DFT results

HfRbON (space group P4/nmm), pair: N O; PET-MAD, in a cluster expansion on structures that the potential relaxed and DFT didn't; fraction of antisite defects at 1000 K (ML potential cluster expansion) 0.0 %; energy of ordering from the cluster expansion of a machine-learned force field 268 meV per atom